Calculated properties

1. TaNbC in P3m1: DFT (PBEsol) (remark: doubtful: it includes the strain energy of another functional's geometry) formation energy -0.6 eV/atom